Simulation summary

Crystal & Space group & Case & Functional & Net magnetic moment [μB per atom] \\
\hline
Pd3Co3Pt2Ni2 & P4mm & - & GGA-PBEsol & 0.87 \\
V$_{2}$SSe$_{3}$ & Pmn2$_{1}$ & - & r²SCAN & 0.36 \\
Pd$_{2}$Co$_{3}$Fe$_{3}$ & P4mm & - & SCAN+rVV10 & 1.86 \\
CrPt & Pmma & -3% biaxial strain in the (001) plane, other dimensions held & BEEF-vdW & 0.00 \\